r²SCAN gives an O atom (bonded to 2 In and 2 Zn; 3.22 Å from the defect) at interstitial H (charge +1; as a hydroxyl; nearest metals Zn at 2.4 Å, Zn at 2.4 Å, Zn at 2.5 Å, Ga at 2.6 Å and Zn at 2.6 Å) in amorphous oxide with a metal composition of In:Ga:Zn = 1:3:6 (remark: not checked against measurements; a learned potential made the glass; without the cell's charged background, about 0.2 eV higher per unit of positive charge; with the core hole its sign may differ) an initial-state contribution to the O 1s binding energy shift from the average over O atoms in the defect-free film of 0.16 eV and an initial-state chemical shift of the O 1s XPS binding energy from the same atom's defect-free value of -0.27 eV.
r²SCAN gives an O atom (bonded to 1 In and 2 Zn; 3.73 Å from the defect) at interstitial H (charge +1; as a hydroxyl; nearest metals Zn at 2.4 Å, Zn at 2.4 Å, In at 2.7 Å, In at 2.9 Å and Ga at 3.0 Å) in amorphous In-Ga-Zn oxide (In:Ga:Zn = 3:1:1) (remark: such values missed their lab check; a learned potential made the glass) an oxygen-17 quadrupolar coupling C_Q of 5.39 MHz and an asymmetry parameter η of the electric field gradient tensor of 0.66.
HSE gives a Si atom occupying a N lattice site (SiN) in InN a Si displacement from the ideal lattice site, charge state +4 of 2.54 angstrom, a shortest Si–N bond length, q = +3 of 1.76 angstrom and a Si displacement from the ideal lattice site, charge state +3 of 2.60 angstrom.
r²SCAN gives Cu diffusion by exchange with a vacancy in NiSi2 (No. 225) (occupying the Si lattice site, associated with a missing Si atom) (remark: not checked against measurements) a vacancy–solute binding energy, positive for attraction of -0.20 eV.
r2SCAN ΔSCF on r2SCAN+rVV10 geometries gives a Cl atom (in Cl4Mo; bonded to Mo, and to 2 Ag of the surface) of the adsorbed product of the step MoCl5 → MoCl4* + Cl* on pristine silver (111) substrate (0.87 nm⁻² coverage) (remark: its lab check passed, but had no case like this; may be in another magnetic state; the product may have lower forms) a Cl 2p3/2 core-level binding energy relative to E_F (calibrated against one experimental peak) of 196.47 eV.
LAK predicts that Nb7B4C4 (No. 71) (r²SCAN geometry, a < b < c setting) has a ⟨v_F⟩ of 5.99 ×10⁵ m/s.
r2SCAN+rVV10 gives the etch step (*Si)2GeH2 → the surface without it + GeH2(g) (GeH2 leaving; once the site has reacted with 1 H2) on Si0.5Ge0.5(100)-(2×1), with one H on each dimer atom (at the Ge that starts bonded to H at 1.53, H at 1.54, Si at 2.39 and Si at 2.40 Å, whose 2.40 Å bond breaks, whose 2.39 Å bond breaks, 1.22 nm² cell) (remark: this method missed its lab check on barriers; no saddle was found; one random arrangement of the alloy) a reaction barrier of 4.40 eV.
RPBE//rev-vdW-DF2 gives the splitting of adsorbed Si2Cl6 into adsorbed SiCl2SiCl3 and one chlorine adatom on Si-terminated NbSi2(10-12) with silicon predeposited at an areal density of 13.7 atoms/nm² (lateral cell area: 1.53 nm²) (remark: the layer has a lower arrangement that the search missed; it binds differently on the clean surface) a difference in gas-referenced transition-state energy between the covered and clean surfaces (covered − clean) of -0.21 eV.
r²SCAN predicts that a Zn atom (bonded to 4 O; 3.99 Å from the defect) at interstitial H (charge -1; as H on metal; nearest metals Zn at 1.6 Å, Zn at 1.9 Å, In at 2.0 Å, Zn at 2.2 Å and In at 3.4 Å) in amorphous oxide with a metal composition of In:Ga:Zn = 5:1:6 (remark: not checked against measurements; a learned potential made the glass; usually not the lowest form at this charge; without the cell's charged background, about 0.2 eV higher per unit of positive charge; with the core hole its sign may differ) has an initial-state contribution to the Zn 1s binding energy shift from the average over Zn atoms in the defect-free film of -0.05 eV and an initial-state chemical shift of the Zn 1s XPS binding energy from the same atom's defect-free value of -0.18 eV.
r2SCAN+rVV10//rev-vdW-DF2 predicts that the reaction HCOOH* → HCO* + OH* on Ir(111) precovered with 1.9 (MeCp) per nm² (lateral cell area: 1.61 nm²) (remark: the same calculation in rev-vdW-DF2 missed its lab check on clean surfaces' barriers; the clean surface's cell may differ in width) has a difference in gas-referenced transition-state energy between the covered and clean surfaces (covered − clean) of 0.05 eV.
HSE06 on r2SCAN geometries predicts that an O atom (bonded to 2 Ga and 1 Zn at 1.79 to 1.95 Å) in amorphous oxide with a metal composition of In:Ga:Zn = 2:3:1 (no defects, quench #8) (remark: such values missed their lab check; a learned potential made the glass) has an oxygen-17 quadrupolar coupling C_Q of 5.14 MHz.
RPBE gives interfacial Ta in coherently matched Rh(111)/Ru(0001) (one solute per 0.75 nm² of interface, lattice-matched at 1:1 surface cells with a 0° twist, mismatch strain of -0.6% and -0.6% taken up by Ru) (remark: not checked against measurements; an idealized interface, with no sites tried inside the Ru) an E_seg at the most favorable segregation site, relative to a substitutional site in bulk Rh (negative if bound) of 0.14 eV.
HSE06 ΔSCF on r2SCAN geometries gives an O atom (neighbours Ga at 1.88 Å (which has 4 O), Ga at 1.95 Å (5 O), Ga at 1.96 Å (4 O); 3.83 Å from the defect) at an O vacancy holding one H (charge +1; as H on metal; the missing O was bonded to 2 Ga and 1 Zn; nearest metals Ga at 1.7 Å, Ga at 2.2 Å, Zn at 2.7 Å, Ga at 2.9 Å and Ga at 3.5 Å) in amorphous oxide with a metal composition of In:Ga:Zn = 1:4:1 (remark: not checked against measurements; a learned potential made the glass; without the cell's charged background, about 0.2 eV higher per unit of positive charge) an O 1s core-level shift (CLS) from the mean O binding energy in the pristine film of 0.78 eV.
DD-RSH-CAM predicts that a vanadium atom occupying a B lattice site in cubic BAs (No. 216) has a shortest V–B bond length, q = +1 of 2.17 angstrom, a V displacement from the ideal lattice site, charge state +1 of 1.92 angstrom, a shortest V–B bond length, q = 0 of 2.18 angstrom, a V displacement from the ideal lattice site, charge state 0 of 1.91 angstrom, a shortest V–B bond length, q = -1 of 2.26 angstrom and a V displacement from the ideal lattice site, charge state -1 of 1.83 angstrom.
r²SCAN predicts that a freestanding 1.43 nm thick membrane with (11-20) surface orientation, made of Cu2Al3 (No. 164) (7-atomic-layer-thick film) (remark: this method missed its lab check on elements' work functions) has a work function of 4.55 eV.
r2SCAN+rVV10 predicts that a 2D Ga2Te3 monolayer of the α-In2Se3 structure type (AbCaB stacking (octahedral metals, centred middle anion), cell fixed to the polar form) (remark: not checked against measurements; the gap closes away from the polar form, so it's sensitive to the k-mesh; the polar form is unstable) has a ΔE relative to the polar phase of 421.08 meV per 5-atom cell.
r2SCAN on HSE06 geometries predicts that the Zn-Zn pair (ZnAl–ZnAl) in AlN (charge +1, spin 3/2, about Cs symmetry, nucleus: N with 3 Al at 1.89 to 1.91 Å and 1 Zn at 2.17 Å, with the most spin, mean of 2 alike) has a ¹⁴N NQCC of 4.57 MHz and a spin-up minus spin-down electron count in the atom's Voronoi cell of 0.509 electrons.
r2SCAN+rVV10 predicts that the band of the antisymmetric Hf-O stretch of OH bonded to Hf (one mode per cell) at the reacting site before the step Hf-O-H* + Zr(NMe2)4 → Hf-O-Zr(NMe2)3* + HNMe2 (earlier: HfCl4 binds at O-H and loses Cl as HCl, then H2O replaces the grafted group's Cl with OH, releasing HCl (three times)) on hydroxylated α-cristobalite SiO2(101) (single silanols, 4.9 OH/nm²) (A_cell = 1.6 nm²) (remark: not checked against measurements; less sure, as it couples to atoms that were held) has an IR band intensity per simulation cell (electric field along the surface normal) of 0.8 km/mol.
r2SCAN+rVV10//rev-vdW-DF2 predicts that the SiH3SiHSiH3–H bond-breaking step Si3H8* → SiH3SiHSiH3* + H* on Si-terminated Mo3Si(110) with 3.7 N(CH3)2 nm⁻² preadsorbed (lateral cell area: 1.35 nm²) (remark: not checked against measurements; the layer rearranges into a higher form than its reference, and a lower one may exist; an adsorbate has partly split; the search may have missed a lower arrangement of the layer) has a reaction energy with each species adsorbed separately of -0.57 eV.
B3LYP-D4/C-PCM gives the third transition state in the aqueous oxidation of the Si-C bond of Si(OH)F2-CH2SiH3 (a cluster model of SiC or SiCO) by H2O2 with F⁻ (3 further explicit waters, etchant at 1 mol/L, its parts already together, multistep oxidation; at this point: C-O forms, Si-C breaks, O-O breaks and H transfer) an internuclear distance of the scissile Si–C bond to the leaving group of 2.013 angstrom and an imag. freq. (abs. value) of 539 1/cm.
a mean-field microkinetic model on optB88-vdW//rev-vdW-DF2 (worse than guessing on published processes) gives thermal ALD of Pt on Pt(111) from Pt(CH3)3Cp, then O2, then CH3OH (doses: 10 Pa for 2 s then 100 Pa for 10 s then 100 Pa for 10 s, with 5 s purges) (remark: this model missed its lab check; depends on steps whose barriers are unknown; the precursor already loosens a ligand as it lands; the model has no sink for the precursor's carbon, so any that stays limits growth) a T_low of the atomic layer deposition window, scanned from 50 to 400 °C of 225 °C.
r2SCAN+rVV10 gives Sr+Ta co-substituted Hf0.5Zr0.5O2 with the tetragonal P42/nmc structure (cation-site fractions: 6.25% Sr, 12.5% Ta) (fully relaxed, single Hf13Zr13Ta4Sr2O64 SQS) (remark: the tetragonal cell is distorted, and is tetragonal only on average) a Sr effective coordination number of 7.9, a mean bond length around Sr of 2.445 angstrom, an O effective coordination number of 3.3 and a mean bond length around O of 2.132 angstrom.
HSE06 on r2SCAN geometries predicts that a Ga atom (bonded to 4 O; 2.95 Å from the defect) (the lower in coupling of 2 such) at an O vacancy (charge +2; the missing O was bonded to 1 In and 2 Ga; nearest metals Ga at 1.7 Å, In at 2.3 Å, Ga at 2.9 Å, Ga at 3.0 Å and In at 3.5 Å) in amorphous oxide with a metal composition of In:Ga:Zn = 3:2:1 (remark: such values missed their lab check; a learned potential made the glass; the sign means little, as η is near 1) has a ⁷¹Ga QCC (C_Q) of -13.5 MHz.
RPBE ΔSCF on r2SCAN+rVV10 geometries predicts that a C atom (bonded to H, 2 C and Hf; one of 10 alike) of intact adsorbed HfCp2Cl2 on TiN(100) (clean surface) (0.86 nm⁻² coverage) (remark: not checked against measurements; the hole is probably overscreened in this small cell; a charge-transfer final state, so the main line may lie higher) has a core-level C 1s binding-energy shift (relative to C bonded to H, 2 C and Hf in gaseous HfCp2Cl2, after adding the adsorbate-free surface's work function) of -2.48 eV.